Calculations on interstitial H near the interface of Si3N4 on the polar faces of Al0.25Ga0.75N (5.4 Å into the amorphous Si3N4 from interface 2, the N face, (000-1), of Al0.25Ga0.75N against Si3N4, bonded to 1 N at charge +1, bonded to 1 Si at charge -1) with HISS (remark: one site in one model; not converged with the cell's size; the same calculation in HSE06 missed its lab check) yield a thermodynamic charge transition level ε(+1/-1) referenced to the Al0.25Ga0.75N valence band maximum of 3.77 eV.
With HISS, we obtain for a near-interface H interstitial at Al2O3 on Al0.25Ga0.75N(0001) (3.8 Å into the amorphous Al2O3 from interface 1, the Ga face, (0001), of Al0.25Ga0.75N against Al2O3, bonded to 1 O at charge +1, bonded to 2 Al at charge -1) (remark: one site in one model; one charge is only metastable; its depth differs with its charge; the same calculation in HSE06 missed its lab check) a thermodynamic charge transition level ε(+1/0) referenced to the Al0.25Ga0.75N valence band maximum of 5.23 eV.